Computed values

According to r²SCAN, SrLaCo2Si2 (P4mm) has a quadrupole coupling size (La) of 40.1 MHz, a highest NQR line (La) of 8.60 MHz, a field gradient Vzz (Co) of -3.68 ×10²¹ V/m², a field gradient's asymmetry (Co) of 0.05, a quadrupole coupling size (Co) of 37.3 MHz and a highest NQR line (Co) of 8.00 MHz. According to r²SCAN, tetragonal Ga2Mn (P4/mmm) has a quadrupole coupling size (Ga) of 64.1 MHz and a highest NQR line (Ga) of 34.3 MHz. According to r2SCAN+rVV10, orthorhombic AlBa2LaSe5 (Cmc2_1) has a quadrupole coupling size (Al) of 6.48 MHz and a highest NQR line (Al) of 1.91 MHz. At the r²SCAN level, tetragonal GeMoRu2 (P4/mmm) shows a quadrupole coupling size (Mo) of 2.97 MHz, a highest NQR line (Mo) of 0.891 MHz, a field gradient Vzz (Ge) of -4.38 ×10²¹ V/m², a field gradient's asymmetry (Ge) of 0.00, a quadrupole coupling size (Ge) of 20.8 MHz and a highest NQR line (Ge) of 3.46 MHz. According to r2SCAN+rVV10, orthorhombic As2Fr2InLi (Ibam) has a quadrupole coupling size (As) of 96.0 MHz and a highest NQR line (As) of 48.1 MHz. At the r²SCAN level, tetragonal Pt6RuZn (P4/mmm) shows a quadrupole coupling size (Zn) of 0.332 MHz and a highest NQR line (Zn) of 0.100 MHz. According to r²SCAN, tetragonal CrMnPd6 (P4/mmm) has a quadrupole coupling size (Mn) of 0.558 MHz and a highest NQR line (Mn) of 0.168 MHz. According to r²SCAN, trigonal CaSi2SrZn2 (P-3m1) has a quadrupole coupling size (Ca) of 0.171 MHz, a highest NQR line (Ca) of 0.037 MHz, a field gradient Vzz (Zn) of 12.1 ×10²¹ V/m², a field gradient's asymmetry (Zn) of 0.00, a quadrupole coupling size (Zn) of 35.6 MHz and a highest NQR line (Zn) of 10.7 MHz. At the r²SCAN level, Pt8Zn2Ga (C2/m) shows a quadrupole coupling size (Ga) of 19.8 MHz and a highest NQR line (Ga) of 10.4 MHz. According to r²SCAN, LaRuGeN (P4/nmm) has a quadrupole coupling size (Ru) of 89.9 MHz, a highest NQR line (Ru) of 27.0 MHz, a field gradient Vzz (Ge) of 3.76 ×10²¹ V/m², a field gradient's asymmetry (Ge) of 0.00, a quadrupole coupling size (Ge) of 17.8 MHz and a highest NQR line (Ge) of 2.97 MHz. At the r²SCAN level, monoclinic AlRuTi6 (C2/m) shows a quadrupole coupling size (Al) of 1.78 MHz and a highest NQR line (Al) of 0.472 MHz. According to r2SCAN+U+rVV10, monoclinic I3LiMn (C2/m) has a quadrupole coupling size (Mn) of 8.44 MHz and a highest NQR line (Mn) of 2.52 MHz.